Computed values

| crystal | space group | case | functional | remark | result |
|---|---|---|---|---|---|
| amorphous InGaZnO4 with 6.9 OH per nm² | - | band of the O-H stretch of hydrogen-bonded OH bonded to two Zn (one mode per cell) at the reacting site after the step O-H* + Si(OEt)4 → O-Si(OEt)3* + EtOH, 1.2 nm² cell | r²SCAN+rVV10 | not checked against measurements; one small patch, and a learned potential made the glass; the product may have lower forms | out-of-plane IR intensity per cell 100 km/mol |
| α-Al2O3 | R-3c | Zr on Al's site, neutral, 1 unpaired electron, 1e20 defects/cm³, 300 K, relaxation-time approximation | HSE06 (partly with r²SCAN force constants) + T-matrix and Boltzmann transport | the same calculation in r2SCAN missed its lab check; leaves out scattering by the defect's spin or reorientation | phonon frequency at 50% cumulative lattice thermal conductivity 4.2 THz; phonon mean free path (MFP) at which cumulative κ reaches 50% of the total 38 nm |
| reaction Al(N(CH3)2)* → Al* + N(CH3)2* on Al/Rh-terminated RhAl(110) precovered with 5.9 P per nm² | - | 1.01 nm² cell | rev-vdW-DF2 | this method puts whole depositions too far uphill; the surface itself rearranges | reaction energy with each species adsorbed separately 0.97 eV |
| β-Si₃N₄(0001) with 6.0 NH₂/nm² and 6.0 NH/nm² | - | band of the antisymmetric deformation of CH3 bonded to N (8 modes per cell) at the reacting site before the step N-Hf(NH2)(NMe2)2* + NH3 → N-Hf(NH2)2(NMe2)* + HNMe2 (earlier: Hf(NMe2)4 binds at N-H and loses NMe2 as HNMe2, then NH3 replaces the grafted group's NMe2 with NH2, releasing HNMe2), 1.5 nm² cell | rev-vdW-DF2 | such values missed their lab check in r2SCAN+rVV10 | intensity-weighted mean harmonic frequency 1429 cm^-1 |
| reaction of Ti(CH₃)Cl₃ with HCOOH to form Ti(HCOO)(CH₃)Cl₂ and HCl in the gas phase | - | - | ωB97X-D3(BJ) | - | new Ti–O bond length in the first product 2.04 Å; BO_Mayer(Ti–O) of the new bond in product 1 1.10; Hirshfeld charge of Ti in the first product 0.49 e; length of the new hydrogen–chlorine bond in the second reaction product 1.28 Å; Mayer bond order of the new H-Cl bond in the second product 0.99 |
| gallium zinc oxide (amorphous, 1 Ga per 1 Zn) | - | Ga atom (bonded to 5 O; 2.83 Å from the defect) at interstitial H (charge -1; as a hydroxyl; nearest metals Ga at 2.4 Å, Zn at 2.5 Å, Zn at 2.5 Å, Ga at 2.8 Å and Ga at 3.0 Å) | HSE06 on r²SCAN geometries | such values missed their lab check; a learned potential made the glass; metals trap two of the electrons | ⁷¹Ga QCC (C_Q) -15.8 MHz |
| amorphous phase of Mo₃₆Si₂₄N₄₀ | - | melt-quenched | LDA on PBEsol geometries | a learned potential made the glass | electronic density of states at the Fermi energy 0.38 states/(eV atom) |
| MoOCl₃* → MoCl₃* + O* on Mo(110) precovered with 10.7 H/nm² | - | 1.12 nm² cell | rev-vdW-DF2 | - | molybdenum-oxygen distance in the activated complex (bond being broken) 2.82 Å; absolute value of the transition-state imaginary frequency, frozen slab 70 cm^-1; net adsorbate charge at the transition state from Bader analysis -1.83 e; ZPE correction to the forward barrier -0.01 eV |
| Si₀.₅Ge₀.₅(100)-(2×1) slab whose dimer atoms each carry one Cl | - | N atom (bonded to 3 H, and to Si of the surface; donating 2 H bonds to Cl) of intact adsorbed NH3, coverage 0.82 per nm² | r²SCAN on r²SCAN+rVV10 geometries | one random arrangement of the alloy | ground-state q_Bader(N) -1.42 e; Q_Bader of N (final state, incl. core-hole charge) -1.40 e; increase in the adsorbate's Bader electron population with the core hole (an overestimate of the charge transfer) 0.25 |
| the gas-phase ligand exchange AlH(CH3)2 + SiF4 → AlH(CH3)F + SiF3CH3 | - | - | transition-state theory with Eckart tunneling on CCSD(T)//ωB97X-D3(BJ) | not checked against measurements | common logarithm of the high-pressure limiting rate coefficient in cm³ molecule⁻¹ s⁻¹ at 100 °C -21.0; common logarithm of the high-pressure limiting rate coefficient in cm³ molecule⁻¹ s⁻¹ at 200 °C -19.7; common logarithm of the high-pressure limiting rate coefficient in cm³ molecule⁻¹ s⁻¹ at 300 °C -18.7; common logarithm of the high-pressure limiting rate coefficient in cm³ molecule⁻¹ s⁻¹ at 400 °C -18.1 |
| the reaction ZrCpCl* → Zr(Cp)* + Cl* on Al-terminated D023-ZrAl3(110) | - | - | harmonic transition-state theory on RPBE//rev-vdW-DF2 | - | log10 k_f(200 °C) in s⁻¹ 8.2; log10 k_f(300 °C) in s⁻¹ 9.0; log10 k_f(400 °C) in s⁻¹ 9.6; common logarithm of the rate constant of the back reaction in s⁻¹ per site, at 300 °C and unit coverages 6.7 |
| gas-phase ligand exchange between PtCl₂(CO)₂ and Al(C₂H₅)₃ to form Pt(C₂H₅)Cl(CO)₂ and Al(C₂H₅)₂Cl | - | - | r²SCAN-D4//ωB97X-D3(BJ) | not checked against measurements | enthalpy of reaction at 298 K -122.0 kJ mol⁻¹ |
| Cu₂Al₃ | P3̄m1 | Cl substituting for Al in an off-center position, the 2d Al site | RPBE | not checked against measurements; a lower pair with a displaced host atom isn't counted; only metastable, as the same atoms are lower as a pair | relative formation energy of Cl (most stable site = 0) under extreme Cu-rich conditions, at which a native defect forms at no energy cost 0.11 eV |
| amorphous HfO₂ with 6.7 OH/nm² after adsorption of 1.7 HCl/nm² | - | 1.20 nm² cell | r²SCAN+rVV10 | a rebuilt layer, which a real surface needn't reach; one patch of a glass that a learned potential made | q_H from Bader charge analysis, averaged over added H with 1 O in the first coordination shell 0.61 e; d_H-O (avg.), added H bound to 1 O 0.976 Å |
| zirconium carbide | Fm3̄m | Os diffusing by the vacancy mechanism, on C's site, paired with a vacancy of C | r2SCAN meta-GGA | not checked against measurements | solute–vacancy binding energy (positive = attractive) 0.63 eV |
| m-HfO₂ (111) slab in vacuum (P21/c, 6 cation layers) | - | bare, doped with 2 Y for Hf and 1 O vacancy per 49 Å² cell, dopants in the middle layers | one-shot HSE06 on r²SCAN+rVV10 orbitals and geometries | not checked against measurements; the k-mesh can miss a band edge | ionisation potential referenced to the higher of the two faces' vacuum levels 7.92 eV; ionisation energy I measured to the lower of the slab's two vacuum levels 7.68 eV; E_vac − E_CBM at the surface with the higher vacuum level 2.73 eV; lower-vacuum-level-side electron affinity 2.49 eV; calculated electronic band gap (counting any surface states) 5.19 eV |
| reaction MoF5(g) + 13 SiHCl3(g) → MoSi2(s) + 27/4 SiCl4(g) + 4 SiCl3F(g) + 1/4 SiF4(g) + 13/2 H2(g) | - | - | ωB97M-V with measured sublimation enthalpies and rev-vdW-DF2's formation energy of the solid | this method missed its lab check | enthalpy of reaction at 298 K -8.53 eV |
| InAl₃P₄ | P4̄3m | Mo in an interstitial position, an ordered alloy | r²SCAN with HSE06 band edges | a lower state may be missing; a further charge may be stable; a charge may not be stable | maximum stable charge state, q_max 3 e |
| gaseous Ru(Me-amd)2(CO)2 | - | 10 Pa in 100 Pa of N2, Me-amd: N,N'-dimethylacetamidinate | unimolecular rate theory on CCSD(T)//PBE0-D3(BJ) | the same calculation in ωB97M-V missed its lab check on main-group rates | log10 of the upper limit to the total single-step unimolecular decomposition rate in s⁻¹ at 100 °C -5.6; log10 of the upper limit to the total single-step unimolecular decomposition rate in s⁻¹ at 200 °C -0.5; log10 of the upper limit to the total single-step unimolecular decomposition rate in s⁻¹ at 300 °C 2.7; log10 of the upper limit to the total single-step unimolecular decomposition rate in s⁻¹ at 400 °C 5.0 |
| fluorine interstitial defect in amorphous In-Ga-Zn oxide of metal composition In:Ga:Zn = 1:2:1 | - | - | r2SCAN meta-GGA | a learned potential made the glass; not checked against measurements; a lower hop is often missed; one hop doesn't show how mobile it is | σ over sites of the minimum single-hop migration barrier, F at q = -1 0.34 eV |
| bulk ZnTe (F-43m) in which 1.56% of the tellurium sites are occupied by phosphorus (impurity density 2.8×10²⁰ cm⁻³) | - | periodic array of neutral dopants, at the undoped r2SCAN+rVV10 lattice, no spin-orbit coupling | r2SCAN meta-GGA | not checked against measurements | L-valley energy relative to the conduction band minimum in the undoped host 0.355 eV; doping shift ΔE_L − ΔE_c of the CB valley at L relative to the band edge 0.009 eV |
| amorphous In-Ga-Zn oxide (In:Ga:Zn = 1:3:6) | - | Ga atom (bonded to 4 O; 3.32 Å from the defect) at an O vacancy holding one H (charge -1; as H on metal; the missing O was bonded to 1 Ga and 3 Zn; nearest metals Zn at 1.5 Å, Ga at 1.7 Å, Zn at 2.0 Å, Zn at 2.3 Å and Ga at 3.4 Å) | LAK on r²SCAN geometries | such values missed their lab check; a learned potential made the glass; metals trap two of the electrons, and in HSE06 such forms are almost never as stable as charge +1 | ⁷¹Ga QCC (C_Q) -12.4 MHz |
| polar orthorhombic (Pca21) HfO₂ with Be on 3.12% of the cation sites and compensating vacancies on 1.56% of the O sites | - | (111) film at +2% biaxial strain, one quasi-random Hf31BeO63 cell, uniform polarization reversal with the polar and spacer layers swapping roles | r2SCAN meta-GGA | not checked against measurements; another path to the same state is lower | polarization reversal barrier 45.5 meV per formula unit |
| dangling bond on a Si atom back-bonded to three Si, near the interface between SiO₂ and Si-strained Si₀.₇₅Ge₀.₂₅(001) | - | 0.8 Å into the Si0.75Ge0.25 from interface 2, total charge -1, reaction: Si-H → bare Si + H in a nearby bond | HISS | one path at one site in one model; the same calculation in HSE06 missed its lab check | energy of the transition state relative to the neutral passivated site alone and an electron at the conduction edge of Si0.75Ge0.25 2.69 eV |